First-principles data

| formula | space group | method | remark | top zone-centre optical mode [1/cm] |
|---|---|---|---|---|
| PbAuF5 | P-1, #2 | PBE0+SOC | without LO-TO splitting | 588 |